| Compound | Symmetry | Functional | Cell length a [Å] | Cell length b [Å] | Unit cell dimension c [Å] |
|---|---|---|---|---|---|
| Ga₃Co₂LiO₈ | Pmna | PBE+U | 5.789 | 5.706 | 8.254 |